[r²SCAN+rVV10 with independent particles and HSE06's gap, at 366 nm] SiBr2Cl4 in No. 5, gap: HSE06, wavelength: 366, thickness: 500: optical constant n at 366 nm = 1.59, refractive-index anisotropy at 366 nm = 0.266